Calculated properties

formula, space group, functional, total magnetic moment per atom [μ_B/atom]
KCl5, Cm, rev-vdW-DF2, 0.0
Cu2 Ga1 Sr1, "R-3m, No. 166", r²SCAN+rVV10, 0.0
LuAuIn, P-62m, DFT-r2SCAN, 0.0
CaLaNi2, Amm2, DFT-r2SCAN, 0.0